Computed values

[PET-OMat-S (machine-learned potential)] CrAs2(010) [Cmc2_1], film 11.3 angstroms in thickness: surface formation energy = 0.71 J/m2
[HSE06 hybrid DFT] Ti4MoN4(100) [I4/m], film 9.9 angstroms in thickness (remark: doubtful: it includes the strain energy of another functional's geometry): surface formation energy = 2.45 J/m2
[MEAM (force field)] FeNi4 [C2/m], (100) surface, 7.1 Å film: surface formation energy = 2.00 J/m2
[r2SCAN+D3(BJ)-ATM+SOC] PtB(100) [I4/mmm], film 3.8 angstroms in thickness: surface formation energy = 2.19 J/m2
[DFT (PBEsol)] InGa2BAs4 [Cm], (010) surface, 3.9 Å film: surface formation energy = 0.44 J/m2
[PET-OMat-S (machine-learned potential)] TaW [Fd-3m], (311) surface, 3.9 Å film: surface formation energy = 3.04 J/m2
[r2SCAN meta-GGA] FePtPdNi(11-20) [R3m], film 8.0 angstroms in thickness: surface formation energy = 1.95 J/m2
[PET-OMat-S (machine-learned potential)] Y5Pd4Ga [P4/mmm], (110) surface, 4.9 Å film: surface formation energy = 0.88 J/m2
[optB88-vdW] Mg2Cu(010) [Fddd], film 8.9 angstroms in thickness (remark: doubtful: it includes the strain energy of another functional's geometry): surface formation energy = 1.17 J/m2
[r2SCAN meta-GGA] Ge3SSeTe(010) [Cm], film 5.9 angstroms in thickness (remark: doubtful: it includes the strain energy of another functional's geometry): surface formation energy = 0.31 J/m2
[MS-B86bl] monoclinic GeO2 [P21/c], (001) surface, 7.0 Å film (remark: doubtful: it includes the strain energy of another functional's geometry): surface formation energy = 0.83 J/m2
[DFT (PBEsol)] Cu3Ge(311) [Pm-3m], film 4.4 angstroms in thickness: surface formation energy = 1.26 J/m2
[DFT (PBEsol)] LaCoGe2(001) [Cmcm], film 12.6 angstroms in thickness: surface formation energy = 1.32 J/m2
[r2SCAN meta-GGA] LaY2Cu(110) [P4/mmm], film 9.9 angstroms in thickness: surface formation energy = 0.88 J/m2
[PET-OMAD-S (machine-learned potential)] Pt8Ag [P-31m], (10-10) surface, 8.3 Å film: surface formation energy = 2.21 J/m2
[HSE06 hybrid DFT] Mg2Cd3S5 [I-4m2], (100) surface, 6.1 Å film: surface formation energy = 0.51 J/m2
[r2SCAN meta-GGA] MoCo8(101) [I4/mmm], film 12.7 angstroms in thickness (remark: doubtful): surface formation energy = 2.64 J/m2
[SOGGA] LiYbPb(11-20) [P-6m2], film 9.7 angstroms in thickness (remark: doubtful: it includes the strain energy of another functional's geometry): surface formation energy = 0.85 J/m2
[SCAN+rVV10] Mg4La2PtAg(110) [Amm2], film 9.7 angstroms in thickness (remark: doubtful: it includes the strain energy of another functional's geometry): surface formation energy = 1.31 J/m2
[DFT-LDA] RuIr3 [R-3m], (11-20) surface, 4.0 Å film (remark: doubtful: it includes the strain energy of another functional's geometry): surface formation energy = 3.94 J/m2
[r2SCAN meta-GGA] HfNiGe(10-10) [P6_3mc], film 10.5 angstroms in thickness: surface formation energy = 2.38 J/m2
[optB88-vdW] Co2PtNiCu4(11-20) [P3m1], film 6.4 angstroms in thickness (remark: doubtful: it includes the strain energy of another functional's geometry): surface formation energy = 2.22 J/m2
[DFT (PBEsol)] NaBH3(100) [P-1], film 14.3 angstroms in thickness (remark: doubtful: a missing or small moment may come from starting with too little spin, or none): surface formation energy = 1.18 J/m2
[DFT-LDA] CuIn2PSe2(100) [I-4m2], film 8.2 angstroms in thickness (remark: doubtful: it includes the strain energy of another functional's geometry): surface formation energy = 0.62 J/m2
[HSE06 hybrid DFT] CaPb2Te3 [Immm], (010) surface, 9.6 Å film: surface formation energy = 0.25 J/m2
[HSE06 hybrid DFT] Sc2BiSe(10-10) [R-3m], film 6.9 angstroms in thickness (remark: doubtful: it includes the strain energy of another functional's geometry): surface formation energy = 0.65 J/m2
[optPBE-vdW] InGa2As2Sb [I-4m2], (100) surface, 4.2 Å film (remark: doubtful: it includes the strain energy of another functional's geometry): surface formation energy = 0.48 J/m2
[HSE06 hybrid DFT] Pd6Au5Al(001) [Immm], film 6.2 angstroms in thickness (remark: doubtful: it includes the strain energy of another functional's geometry): surface formation energy = 1.10 J/m2
[DFT (PBEsol)] MgLaCu(10-10) [P-62m], film 13.2 angstroms in thickness: surface formation energy = 1.12 J/m2
[SevenNet-0 (machine-learned potential)] Hf3Zr2C5(110) [I4/mmm], film 6.9 angstroms in thickness: surface formation energy = 1.78 J/m2
[TPSS] rock-salt AgCl [Fm-3m], (001) surface, 13.6 Å film (remark: doubtful: it includes the strain energy of another functional's geometry): surface formation energy = 0.10 J/m2
[r2SCAN+SOC] Sc3GeTe2 [Fddd], (001) surface, 18.0 Å film (remark: doubtful: it includes the strain energy of another functional's geometry): surface formation energy = 1.38 J/m2